K segregated at the Σ5 (310)[001] symmetric tilt grain boundary in fcc Au, substituting for Au 3.2 Å from the boundary plane, one solute atom per 0.54 nm²
functional: DFT (r2SCAN)
remark: this method missed its lab check; may depend strongly on the coverage
segregation energy from a substitutional site in bulk Au (negative if bound): -1.17 eV